With PBEsol, we obtain for ordered MgYCuAs0.5P1.5 (space group Cm) a VRH shear modulus G of 48.75 GPa, an E_VRH of 122.4 GPa, a highest Γ-point phonon frequency of the simulation cell of 368.9 cm-1, an energy relative to the composition-weighted average of MgYCuP2 and MgYCuAs2 in their P3m1 forms of 8.627 meV per atom, a Poisson's ratio (Hill) of 0.255 and a longitudinal sound velocity vl (polycrystalline) of 5.667 km/s.
Calculations on Ta3In (space group P4/mmm) with PBEsol (remark: doubtful) yield an in-plane Drude plasma frequency of 4.088 eV.
With PBEsol, we obtain for ScCuOS (space group R-3m) an elastic tensor component C13 of 94.74 GPa, an elastic tensor component C33 of 220.1 GPa, an elastic tensor component C44 of 72.32 GPa, a Poisson's ratio (Hill) of 0.314, a longitudinal sound velocity vl (polycrystalline) of 6.619 km/s and a transverse acoustic velocity vT in polycrystalline form of 3.449 km/s.
With TM, we obtain for MgTi (space group P-6m2) (remark: doubtful: it includes the strain energy of another functional's geometry) an enthalpy of formation of 0.06 eV per atom.